First-principles data

* cubic TiRhCoZn in F$\bar{4}$3m: DFT (PBEsol) compression modulus 208 GPa